Calculated properties

Within r²SCAN, Ca5Al2Si3O14 (space group No. 15) is found to have an incompressibility of 172 GPa.

CaMg (space group No. 221) was studied in r²SCAN, where its rigidity modulus equals 14 GPa and its E-modulus equals 36 GPa.

Within vdW-DF-cx, Al2Sb2Te5 (space group No. 164) is found to have a calculated E_gap of 0.0 eV.

Ca3C3Cl2 (space group No. 63) was studied in G0W0 from HSE06, where its min. Eg^dir (G0W0, HSE06 start) equals 2.98 eV and its smallest vertical gap relative to the band gap Eg, both from HSE06-based G₀W₀ equals 0.08 eV.